Calculated properties

hybrid DFT (HSE06) gives a neutral vacancy on the S sublattice in monoclinic Pd2Te2SeS in P21 (24-atom supercell, referenced to the pure elements) (remark: doubtful: it includes the strain energy of another functional's geometry) an E_f of 2.15 eV. N12 gives the (100) facet of monoclinic Ag5Cu2 in C2/m (slab thickness = 14.2 Å) a WF of 3.96 eV.